When an adatom of W on free-standing monolayer WSi2N4 is calculated with r2SCAN+rVV10 (remark: such values missed their lab check), the (+1/0) CTL above the VBM is 0.72 eV, the (+1/0) CTL below the CBM is 1.52 eV, the vacuum-referenced (+1/0) charge transition level is -4.49 eV, the (0/-1) CTL above the VBM is 1.82 eV, the (0/-1) CTL below the CBM is 0.42 eV and the vacuum-referenced (0/-1) charge transition level is -3.40 eV. We ran HSE06 on a lateral Te divacancy within one Te sublayer of unsupported monolayer 2H-MoTe2 (remark: a charge is only barely stable; such values missed their lab check) and found that its (+1/0) CTL above the VBM is 0.04 eV, its (+1/0) CTL below the CBM is 1.53 eV and its vacuum-referenced (+1/0) charge transition level is -5.18 eV.